DFT results

DFT-PBE gives SnGe₃Si₂N₈ (Pm) (remark: doubtful: the result may have an error that comes from the set-up or the analysis) a longest distance from N to its first shell of neighbours of 2.012 Å.
DFT-PBE gives Mn2Co2N (Cmmm) (+1.5% uniaxial strain along [100]) a longest distance from N to its first shell of neighbours of 1.969 Å and a mean transverse strain of -0.522 %.
DFT-PBEsol predicts that gamma-TaNO (uniaxial [001] strain of -0.8%) has a longest distance from N to its first shell of neighbours of 2.187 Å and a mean transverse strain of 0.259 %.
DFT (r2SCAN) gives Nb₂Ta₂CN₃ (Cm) (uniaxial [100] strain of +3%) a longest distance from N to its first shell of neighbours of 2.336 Å and a mean transverse strain of -1.009 %.
DFT (r2SCAN) gives NbZrHf₂N₄ (Cmmm) (uniaxial [001] strain of -3%) a longest distance from N to its first shell of neighbours of 2.269 Å and a mean transverse strain of 0.865 %.
DFT-PBEsol gives AlGa₃N₂As₂ (Cmm2) (+1% isotropic strain within the (001) plane) a longest distance from N to its first shell of neighbours of 2.078 Å and a strain normal to the (001) plane of -1.221 %.
DFT-PBE gives AlInSc₂N₄ (P2/m) (-1% isotropic strain within the (010) plane) a longest distance from N to its first shell of neighbours of 2.302 Å and a strain normal to the (010) plane of 0.543 %.
DFT-PBEsol predicts that In₂ScYN₄ (Pmmm) (uniaxial [001] strain of +2%) has a longest distance from N to its first shell of neighbours of 2.414 Å and a mean transverse strain of -0.427 %.